Simulation summary

crystal  space group  case  method  remark  result
rhombohedral LaAlO3  R-3c  Ta on Al's site  DD-RSH-CAM  -  zero phonon line (hole capture at charge +1) 5.35 eV; relaxation energy (hole capture at charge +1) 1.07 eV; mean phonon energy (hole capture at charge +1) 83 meV; lower bound on the Huang Rhys factor (hole capture at charge +1) 13.0; classical barrier to nonradiative capture (hole capture at charge +1) 4.26 eV; emission peak if radiative (hole capture at charge +1) 4.28 eV
GaAl3P4  P-43m  interstitial Ru, atomically ordered alloy  DD-RSH-CAM  a lower state may be missing; this method missed its lab check on levels  zero phonon line (hole capture at charge 0) 1.28 eV; relaxation energy (hole capture at charge 0) 0.25 eV; mean phonon energy (hole capture at charge 0) 38 meV; lower bound on the Huang Rhys factor (hole capture at charge 0) 6.5; classical barrier to nonradiative capture (hole capture at charge 0) 1.10 eV; emission peak if radiative (hole capture at charge 0) 1.04 eV
zircon (ZrSiO4)  -  K on the Si site  r²SCAN with HSE06 band edges + a polaron self-interaction correction  a charge may not be stable  zero phonon line (electron capture at charge -2) 3.45 eV; relaxation energy (electron capture at charge -2) 1.51 eV; mean phonon energy (electron capture at charge -2) 70 meV; lower bound on the Huang Rhys factor (electron capture at charge -2) 21.6; classical barrier to nonradiative capture (electron capture at charge -2) 0.62 eV; emission width at 300 K (electron capture at charge -2) 0.82 eV
InAl7N8  Cm  interstitial Mn, atomically ordered alloy  r²SCAN with HSE06 band edges  a lower state may be missing; an unsure finite-size correction  zero phonon line (electron capture at charge +3) 3.84 eV; relaxation energy (electron capture at charge +3) 0.90 eV; mean phonon energy (electron capture at charge +3) 70 meV; lower bound on the Huang Rhys factor (electron capture at charge +3) 12.8; classical barrier to nonradiative capture (electron capture at charge +3) 2.42 eV; emission width at 300 K (electron capture at charge +3) 0.63 eV
GeSi3  P-4m2  Ce on the Si site, chemically ordered alloy, 2g lattice site, coordination shell of 2 Si and 2 Ge with mean radius 2.38 Å  r²SCAN with HSE06 band edges  a charge may not be stable; this method missed its lab check on levels  zero phonon line (hole capture at charge 0) 0.51 eV; relaxation energy (hole capture at charge 0) 0.36 eV; mean phonon energy (hole capture at charge 0) 12 meV; lower bound on the Huang Rhys factor (hole capture at charge 0) 28.6; classical barrier to nonradiative capture (hole capture at charge 0) 0.02 eV
B-Nb2O5  C2/c  Cu on Nb's site  r²SCAN with HSE06 band edges  this method missed its lab check on levels  zero phonon line (hole capture at charge -3) 2.24 eV; relaxation energy (hole capture at charge -3) 0.54 eV; mean phonon energy (hole capture at charge -3) 78 meV; lower bound on the Huang Rhys factor (hole capture at charge -3) 7.0; classical barrier to nonradiative capture (hole capture at charge -3) 1.33 eV; emission width at 300 K (hole capture at charge -3) 0.51 eV
cristobalite-like GeSe2  I-42d  interstitial Mo  DD-RSH-CAM  a lower state may be missing; this method missed its lab check on levels  zero phonon line (hole capture at charge +1) 1.55 eV; relaxation energy (hole capture at charge +1) 0.21 eV; mean phonon energy (hole capture at charge +1) 21 meV; lower bound on the Huang Rhys factor (hole capture at charge +1) 9.9; classical barrier to nonradiative capture (hole capture at charge +1) 2.14 eV; emission peak if radiative (hole capture at charge +1) 1.34 eV
MgZn7Se8  F-43m  Sn on Mg's site, an ordered alloy  r²SCAN with HSE06 band edges  -  zero phonon line (hole capture at charge +1) 1.31 eV; relaxation energy (hole capture at charge +1) 0.44 eV; mean phonon energy (hole capture at charge +1) 22 meV; lower bound on the Huang Rhys factor (hole capture at charge +1) 20.2; classical barrier to nonradiative capture (hole capture at charge +1) 0.44 eV; emission width at 300 K (hole capture at charge +1) 0.36 eV
CuAu-I GaAlAs2  -  Nb on the Al site, atomically ordered alloy  DD-RSH-CAM  -  zero phonon line (electron capture at charge +1) 1.50 eV; relaxation energy (electron capture at charge +1) 0.13 eV; mean phonon energy (electron capture at charge +1) 31 meV; lower bound on the Huang Rhys factor (electron capture at charge +1) 4.1; classical barrier to nonradiative capture (electron capture at charge +1) 3.72 eV; emission peak if radiative (electron capture at charge +1) 1.37 eV
InAlP2  P-4m2  B on the P site  HSE06 hybrid DFT  -  zero phonon line (electron capture at charge -1) 1.26 eV; relaxation energy (electron capture at charge -1) 0.30 eV; mean phonon energy (electron capture at charge -1) 37 meV; lower bound on the Huang Rhys factor (electron capture at charge -1) 8.1; classical barrier to nonradiative capture (electron capture at charge -1) 0.76 eV; emission peak if radiative (electron capture at charge -1) 0.96 eV
cubic Sc2O3  Ia-3  Na on Sc's site, on the 8a site with 6 O neighbours at a mean 2.12 Å  DD-RSH-CAM  a charge may not be stable  zero phonon line (electron capture at charge -1) 5.16 eV; relaxation energy (electron capture at charge -1) 1.51 eV; mean phonon energy (electron capture at charge -1) 59 meV; lower bound on the Huang Rhys factor (electron capture at charge -1) 25.6; classical barrier to nonradiative capture (electron capture at charge -1) 2.21 eV; emission peak if radiative (electron capture at charge -1) 3.65 eV
hexagonal GeO2  -  Li on the Ge site  HSE06 hybrid DFT  a charge may not be stable  zero phonon line (electron capture at charge 0) 2.95 eV; relaxation energy (electron capture at charge 0) 1.29 eV; mean phonon energy (electron capture at charge 0) 71 meV; lower bound on the Huang Rhys factor (electron capture at charge 0) 18.1; classical barrier to nonradiative capture (electron capture at charge 0) 0.53 eV; emission peak if radiative (electron capture at charge 0) 1.66 eV